| compound | space group | system | method | density of states within about 0.2 eV of the Fermi energy [states/eV per atom] |
|---|---|---|---|---|
| NbAu2 | P6/mmm, No. 191 | (10-10) surface plane, 12.0 Å thick layer | r²SCAN | 0.798 |